Computed values

the gas-phase ligand exchange Mo(CH2CHCH2)Cp(CO)2 + SiH2Cl2 → MoCpCl(CO)2 + SiH2ClCH2CHCH2 by transition-state theory with Eckart tunneling on ωB97M-V//ωB97X-D3(BJ) (remark: not checked against measurements; part of the path wasn't followed, so the barrier may be higher) => log10 k at 100 °C (high-pressure limit, k in cm³ molecule⁻¹ s⁻¹) -36.1, log10 k at 200 °C (high-pressure limit, k in cm³ molecule⁻¹ s⁻¹) -31.8, log10 k at 300 °C (high-pressure limit, k in cm³ molecule⁻¹ s⁻¹) -28.9, log10 k at 400 °C (high-pressure limit, k in cm³ molecule⁻¹ s⁻¹) -26.9
SiHCl₂ + H₂ abstraction channel of the gas-phase H + SiH₂Cl₂ reaction by transition-state theory with Eckart tunneling on ωB97M-V//ωB97X-D3(BJ) => log10 k at 100 °C (high-pressure limit, k in cm³ molecule⁻¹ s⁻¹) -12.3, log10 k at 200 °C (high-pressure limit, k in cm³ molecule⁻¹ s⁻¹) -11.8, log10 k at 300 °C (high-pressure limit, k in cm³ molecule⁻¹ s⁻¹) -11.5, log10 k at 400 °C (high-pressure limit, k in cm³ molecule⁻¹ s⁻¹) -11.2
reaction Sn(CH₃)₄(g) + SiH₄(g) → Sn(SiH₃)(CH₃)₃(g) + CH₄(g) by transition-state theory with Eckart tunneling on PBE0-D3(BJ)//ωB97X-D3(BJ) (remark: not checked against measurements) => log10 k at 100 °C (high-pressure limit, k in cm³ molecule⁻¹ s⁻¹) -46.3, log10 k at 200 °C (high-pressure limit, k in cm³ molecule⁻¹ s⁻¹) -39.2, log10 k at 300 °C (high-pressure limit, k in cm³ molecule⁻¹ s⁻¹) -34.4, log10 k at 400 °C (high-pressure limit, k in cm³ molecule⁻¹ s⁻¹) -31.0
the gas-phase silylation MoOCl4 + SiHCl3 → MoO(SiCl3)Cl3 + HCl by transition-state theory with Eckart tunneling on PW6B95-D3(BJ)//ωB97X-D3(BJ) (ωB97X-V for some structures) (remark: not checked against measurements) => log10 k at 100 °C (high-pressure limit, k in cm³ molecule⁻¹ s⁻¹) -33.1, log10 k at 200 °C (high-pressure limit, k in cm³ molecule⁻¹ s⁻¹) -29.3, log10 k at 300 °C (high-pressure limit, k in cm³ molecule⁻¹ s⁻¹) -26.7, log10 k at 400 °C (high-pressure limit, k in cm³ molecule⁻¹ s⁻¹) -24.9
gas-phase SiH₂Cl₂ activation by W(CO)₅ through oxidative addition to yield W(SiH₂Cl)Cl(CO)₅ by transition-state theory with Eckart tunneling on ωB97M-V//ωB97X-D3(BJ) (ωB97X-V for some structures) (remark: this method missed its lab check on rates; overstated, as the saddle lies below the reactants; may be far slower at low pressure) => log10 k at 100 °C (high-pressure limit, k in cm³ molecule⁻¹ s⁻¹) -14.5, log10 k at 200 °C (high-pressure limit, k in cm³ molecule⁻¹ s⁻¹) -14.6, log10 k at 300 °C (high-pressure limit, k in cm³ molecule⁻¹ s⁻¹) -14.6, log10 k at 400 °C (high-pressure limit, k in cm³ molecule⁻¹ s⁻¹) -14.6
the gas-phase reaction HCl + cyclo[OSiH2OSiH2] → HOSiH2OSiH2Cl, second reactant: a molecular model of a siloxane ring of two Si; surface modeled: silica by transition-state theory with Eckart tunneling on CCSD(T)//ωB97X-D3(BJ) (remark: not checked against measurements; part of the path wasn't followed, so the barrier may be higher) => log10 k at 100 °C (high-pressure limit, k in cm³ molecule⁻¹ s⁻¹) -19.4, log10 k at 200 °C (high-pressure limit, k in cm³ molecule⁻¹ s⁻¹) -17.9, log10 k at 300 °C (high-pressure limit, k in cm³ molecule⁻¹ s⁻¹) -17.0, log10 k at 400 °C (high-pressure limit, k in cm³ molecule⁻¹ s⁻¹) -16.3
gas-phase ligand exchange Rh(cod)Cp + Al(CH3)3 → Rh(CH3)(cod) + Al(CH3)2Cp, cod: 1,5-cyclooctadiene by transition-state theory with Eckart tunneling on ωB97M-V//ωB97X-D3(BJ) (remark: not checked against measurements) => log10 k at 100 °C (high-pressure limit, k in cm³ molecule⁻¹ s⁻¹) -30.1, log10 k at 200 °C (high-pressure limit, k in cm³ molecule⁻¹ s⁻¹) -25.4, log10 k at 300 °C (high-pressure limit, k in cm³ molecule⁻¹ s⁻¹) -22.9, log10 k at 400 °C (high-pressure limit, k in cm³ molecule⁻¹ s⁻¹) -21.6
the gas-phase ligand exchange WCl6 + AlH(CH3)2 → WHCl5 + Al(CH3)2Cl by transition-state theory with Eckart tunneling on r2SCAN-D4//ωB97X-D3(BJ) (remark: not checked against measurements) => log10 k at 100 °C (high-pressure limit, k in cm³ molecule⁻¹ s⁻¹) -16.8, log10 k at 200 °C (high-pressure limit, k in cm³ molecule⁻¹ s⁻¹) -16.2, log10 k at 300 °C (high-pressure limit, k in cm³ molecule⁻¹ s⁻¹) -15.7, log10 k at 400 °C (high-pressure limit, k in cm³ molecule⁻¹ s⁻¹) -15.4
abstraction Zn(C₂H₅)₂(g) + CH₃(g) → Zn(CH₃CH)(C₂H₅)(g) + CH₄(g) by transition-state theory with Eckart tunneling on ωB97M-V//ωB97X-D3(BJ) => log10 k at 100 °C (high-pressure limit, k in cm³ molecule⁻¹ s⁻¹) -18.1, log10 k at 200 °C (high-pressure limit, k in cm³ molecule⁻¹ s⁻¹) -17.1, log10 k at 300 °C (high-pressure limit, k in cm³ molecule⁻¹ s⁻¹) -16.4, log10 k at 400 °C (high-pressure limit, k in cm³ molecule⁻¹ s⁻¹) -15.8
vapor-phase ligand metathesis of BBr₃ with Zn(C₂H₅)₂ giving BBr₂CH₂CH₃ and Zn(C₂H₅)Br by transition-state theory with Eckart tunneling on PBE0-D3(BJ)//ωB97X-D3(BJ) (remark: not checked against measurements) => log10 k at 100 °C (high-pressure limit, k in cm³ molecule⁻¹ s⁻¹) -16.4, log10 k at 200 °C (high-pressure limit, k in cm³ molecule⁻¹ s⁻¹) -16.2, log10 k at 300 °C (high-pressure limit, k in cm³ molecule⁻¹ s⁻¹) -16.1, log10 k at 400 °C (high-pressure limit, k in cm³ molecule⁻¹ s⁻¹) -15.9
gas-phase CH₃CH₂I activation by Pt(CH₃)₂ through oxidative addition to yield Pt(C₂H₅)(CH₃)₂I by transition-state theory with Eckart tunneling on ωB97M-V//ωB97X-D3(BJ) (remark: this method missed its lab check on rates; overstated, as the saddle lies below the reactants; may be far slower at low pressure; backside and radical paths weren't searched) => log10 k at 100 °C (high-pressure limit, k in cm³ molecule⁻¹ s⁻¹) -13.9, log10 k at 200 °C (high-pressure limit, k in cm³ molecule⁻¹ s⁻¹) -14.2, log10 k at 300 °C (high-pressure limit, k in cm³ molecule⁻¹ s⁻¹) -14.3, log10 k at 400 °C (high-pressure limit, k in cm³ molecule⁻¹ s⁻¹) -14.4
insertion SiHCl₃(g) + SiF₂(g) → SiHCl₂SiClF₂(g) by transition-state theory with Eckart tunneling on r2SCAN-D4//ωB97X-D3(BJ) (remark: the same calculation in ωB97M-V missed its lab check on rates; may be far slower at low pressure) => log10 k at 100 °C (high-pressure limit, k in cm³ molecule⁻¹ s⁻¹) -20.8, log10 k at 200 °C (high-pressure limit, k in cm³ molecule⁻¹ s⁻¹) -19.5, log10 k at 300 °C (high-pressure limit, k in cm³ molecule⁻¹ s⁻¹) -18.6, log10 k at 400 °C (high-pressure limit, k in cm³ molecule⁻¹ s⁻¹) -18.0
gas-phase reaction HF + Si(OCH3)(OSiH3)3 → CH3OH + SiF(OSiH3)3, second reactant: a molecular model of a methoxy group; surface modeled: silica by transition-state theory with Eckart tunneling on PW6B95-D3(BJ)//ωB97X-D3(BJ) (remark: not checked against measurements) => log10 k at 100 °C (high-pressure limit, k in cm³ molecule⁻¹ s⁻¹) -22.2, log10 k at 200 °C (high-pressure limit, k in cm³ molecule⁻¹ s⁻¹) -20.5, log10 k at 300 °C (high-pressure limit, k in cm³ molecule⁻¹ s⁻¹) -19.4, log10 k at 400 °C (high-pressure limit, k in cm³ molecule⁻¹ s⁻¹) -18.6
the gas-phase ligand exchange SiHCl3 + Al(CH3)3 → SiHCl2CH3 + Al(CH3)2Cl by transition-state theory with Eckart tunneling on CCSD(T)//ωB97X-D3(BJ) (remark: not checked against measurements) => log10 k at 100 °C (high-pressure limit, k in cm³ molecule⁻¹ s⁻¹) -25.7, log10 k at 200 °C (high-pressure limit, k in cm³ molecule⁻¹ s⁻¹) -23.4, log10 k at 300 °C (high-pressure limit, k in cm³ molecule⁻¹ s⁻¹) -22.0, log10 k at 400 °C (high-pressure limit, k in cm³ molecule⁻¹ s⁻¹) -20.9
reaction InF₃(g) + Si₂H₆(g) → In(SiH₃)F₂(g) + SiH₃F(g) by transition-state theory with Eckart tunneling on PBE0-D3(BJ)//ωB97X-D3(BJ) (remark: not checked against measurements) => log10 k at 100 °C (high-pressure limit, k in cm³ molecule⁻¹ s⁻¹) -15.6, log10 k at 200 °C (high-pressure limit, k in cm³ molecule⁻¹ s⁻¹) -15.4, log10 k at 300 °C (high-pressure limit, k in cm³ molecule⁻¹ s⁻¹) -15.2, log10 k at 400 °C (high-pressure limit, k in cm³ molecule⁻¹ s⁻¹) -15.0
the gas-phase silylation SiHCl3 + Si2H6 → SiH3SiHCl2 + SiH3Cl by transition-state theory with Eckart tunneling on PBE0-D3(BJ)//ωB97X-D3(BJ) (remark: not checked against measurements) => log10 k at 100 °C (high-pressure limit, k in cm³ molecule⁻¹ s⁻¹) -46.0, log10 k at 200 °C (high-pressure limit, k in cm³ molecule⁻¹ s⁻¹) -39.3, log10 k at 300 °C (high-pressure limit, k in cm³ molecule⁻¹ s⁻¹) -34.9, log10 k at 400 °C (high-pressure limit, k in cm³ molecule⁻¹ s⁻¹) -31.8